DD-r2SCAN run on zinc blende ZnS [#216], sulfur-site nitrogen, spin magnetic moments of 1 and 0 μB in charge states 0 and -1, respectively finished: transition level ε(0/-) measured from the VBM = 0.57 eV, transition level ε(0/-) measured down from the CBM = 3.37 eV
one-shot HSE06 on r2SCAN+rVV10 orbitals and geometries run on polar o-phase (Pca21) Hf0.5Zr0.5O2 (010) film with 6 layers of metal ions and vacuum on both sides, spontaneous polarization along c, alternate-plane Hf/Zr ordering, 2×1 surface cell, unterminated, 2 La_Hf and 1 V_O in a 53 Å² cell, dopants in the central cation layers (remark: not checked against measurements; the doped film is only metastable; the k-mesh can miss a band edge) finished: ionisation energy on the higher-vacuum-level side = 8.85 eV, ionisation energy on the lower-vacuum-level side = 8.18 eV, depth of the conduction band minimum below the higher of the two surface vacuum levels = 4.40 eV, electron affinity of the surface with the lower vacuum level = 3.72 eV, calculated bandgap energy (counting any surface states) = 4.46 eV
LDA on r2SCAN+rVV10 geometries run on polar Pca2_1 Hf0.5Zr0.5O2(001) slab between the (110) faces of two molybdenum electrodes shorted together, 8 cation planes thick, ordered alloy, bcc Mo strained to fit the film, abrupt single-domain model, polarization counted from cubic fluorite, with Ta in place of all the outermost cations and 1/2 O added for each outermost cation at its top interface, polarized toward the top interface (remark: not checked against measurements) finished: E⊥ in the film (normal to the film plane, negative if opposing P) = -0.9 MV/cm
HSE06 run on α-Al2O3 [#167], carbon-zinc pair (C(Al)–Zn(Al)), charge +2, spin 1, about C1 symmetry, nucleus: O with 4 Al at 1.86 to 2.03 Å, 2.54 Å from the atom with the most spin finished: Np↑ − Np↓ in the atom's PAW sphere = 0.071 electrons
B3LYP-D4/C-PCM with no outer waters run on [Pb(H3SiO4)(OH)(H2O)2] dissolved in water, seesaw, singlet, ligand bound by 1 O, protonated at O ×3; ligand, in any protonation state: silicate finished: internuclear distance between the most positively charged H and the O bonded to it = 0.971 angstrom, vibrational zero-point energy = 280.3 kJ/mol, coordination number of lead = 4
ωB97X-D3(BJ) run on gas-phase ligand exchange NiCp(NO) + AlH3 → NiH(NO) + AlH2Cp (remark: spin-contaminated) finished: length of the new nickel–hydrogen bond in the first reaction product = 1.55 angstrom, Mayer bond order between the newly bonded Ni and H atoms in the first product = 0.97, partial atomic charge (Hirshfeld) on Ni in product 1 = 0.20 e
r2SCAN run on monoclinic ZrO2 [P21/c], Hf on Zr's site next to interstitial O, charge +2, atom: O with 2 O at 1.47 to 1.50 Å and 2 Zr at 2.29 to 2.60 Å, part of the defect finished: QTAIM atomic charge of O in the ground state = -0.16 e
HSE06 run on normal spinel MgAl2O4, cobalt interstitial defect (remark: a lower state may be missing; this method missed its lab check on levels) finished: E_ZPL (hole capture, initial charge +1) = 3.90 eV, E_rel (h⁺ capture at q = +1) = 1.22 eV, average vibrational quantum for hole capture by a center of charge +1 = 86 meV, lower limit of the Huang-Rhys parameter for hole capture at q = +1 = 14.1, classical NMP hole-capture barrier (initial charge state +1) = 1.48 eV, Eem (radiative h⁺ capture, initial charge +1) = 2.68 eV
harmonic transition-state theory on optB88-vdW//rev-vdW-DF2 run on elementary step CH3CHCH* → CH3CCH* + H* on the Al/Cu-terminated θ-CuAl2(101) surface (remark: the same calculation in rev-vdW-DF2 missed its lab check on barriers) finished: log10 of the rate constant of the forward reaction in s⁻¹ at 200 °C = 1.1, log10 of the rate constant of the forward reaction in s⁻¹ at 300 °C = 3.1, log10 of the rate constant of the forward reaction in s⁻¹ at 400 °C = 4.6, log10 of the site-normalized backward rate constant in s⁻¹ at unit coverages, 300 °C = 3.9
HISS run on F on O's site in amorphous In-Ga oxide (In:Ga = 1:5), at an O site originally bonded to Ga at 1.87 Å, Ga at 1.91 Å, Ga at 1.92 Å (remark: a learned potential made the glass; not checked against measurements; one site in one model; includes a lasting rearrangement of the glass) finished: Fermi level, counted upwards from the conduction band minimum, at which the ion takes two electrons and parts into a neutral O vacancy and a distant ion (charge +1) = 0.00 eV
PBE0-D3(BJ)//ωB97X-D3(BJ) run on gas-phase ligand exchange Ir(acac)(cod) + Al(CH3)3 → Ir(CH3)(cod) + Al(acac)(CH3)2, acac: acetylacetonate, cod: 1,5-cyclooctadiene (remark: not checked against measurements; a lower saddle may exist) finished: enthalpy change at 298 K from the separated reactants to the singlet activated complex of step 2 of 2 = -91.0 kJ/mol
HSE06 ΔSCF on r2SCAN+rVV10 geometries run on amorphous SiO2 surface with OH at an areal density of 4.1 nm⁻², O atom (in C2H5OSi; bonded to C and Si) of the adsorbed product of the step O-H* + (O)2Si(OEt)2* → (O)3Si(OEt)* + EtOH (earlier: Si(OEt)4 binds at O-H and loses OEt as EtOH, then the grafted group loses OEt as EtOH to another O-H), coverage 0.69 × 10¹⁴ cm⁻² (remark: not checked against measurements; one small patch, and a learned potential made the glass; the surface is metastable, as it has a lower form; the product may have lower forms) finished: ΔEB(O 1s) relative to O bound to C and Si in gaseous Si(OC₂H₅)₄ = 0.26 eV
binary-encounter-Bethe (BEB) theory on G0W0 levels//ωB97X-D3(BJ) run on gaseous OBr2, name: oxygen dibromide (remark: not checked against measurements) finished: electron impact energy at maximum σ_ion = 70 eV
r2SCAN-D4//ωB97X-D3(BJ) run on oxidative addition reaction Rh(acac)(g) + HF(g) → RhH(acac)F(g), acac: acetylacetonate (remark: the same calculation in ωB97M-V missed its lab check on activation energies; a ground state's spin is unsure) finished: enthalpy of activation at 298 K (triplet pathway, from separated reactants) = 3.9 kJ/mol
r2SCAN+rVV10 run on Si(110) with H termination away from the reaction site, reaction CH3* + H* → CH4(g) (recombinative desorption) at two top atoms that face each other across a trough (Si-CH3 and Si-H), 1.25 nm² surface cell finished: zero-point correction to the activation barrier, from the start of the path = -0.12 eV, ΔZPE of reaction (to separated products) = 0.00 eV
PBEsol on r2SCAN geometries run on cubic niobium carbide NbC [#225], vacancy-mediated calcium diffusion, on the Nb sublattice, in a pair with one Nb vacancy (remark: the same calculation in r2SCAN missed its lab check; the ideal crystal is unstable in this method) finished: diffusion activation energy at constant vacancy concentration = 5.37 eV